Q: What does DFT-PBEsol give for MgSc2Ni in P4/mmm?
A: The lowest optical phonon at the zone centre (negative if imaginary) is 136.9 cm⁻¹.

Q: What does MACE-MPA-0 (machine-learned potential) give for cubic trinickel silicide in #221 (ε_biax = +2% in the (110) plane, all other strains zero)?
A: The energy relative to the unstrained cell is 12.18 meV/atom and the mean in-plane stress, positive in tension is 8.519 GPa.

Task: estimate the PBEsol+D3(BJ) result for hexagonal xenon in #194 (under an applied pressure of 4 GPa).
Answer: volume 38.4 Å³ per atom

Q: What does DFT-r2SCAN give for cubic Ba2 Cu1 Pt1 Zn6 in #225 (remark: doubtful)?
A: The density of states within about 0.2 eV of the Fermi level is 0.623 states/eV per atom.